Computed values

| Formula | Symmetry | Theory | Current-weighted carrier mean free path ℓ (300 K) [nm] | Current spin polarisation magnitude abs(P) [%] |
|---|---|---|---|---|
| tetragonal Mn2RhPt | I4/mmm | DFT (PBEsol) | 5.3 | 0.0 |